The (1 1 0) face of NaFe4N4 (I4/m, no. 87) was studied in r2SCAN, where its surface energy per unit area equals 0.9 J m⁻².
The (1 1 1) face of ScCoPd2 (P4/mmm, no. 123) was studied in PBEsol, where its surface energy per unit area equals 1.9 J m⁻².
The (0001) face of CrSeI (P3m1, no. 156) was studied in r²SCAN+rVV10, where its surface energy per unit area equals 0.2 J m⁻².
Within r2SCAN, the (1 0 0) face of Cs5AgS2 (P21/c, no. 14) is found to have a surface energy per unit area of 0.2 J m⁻².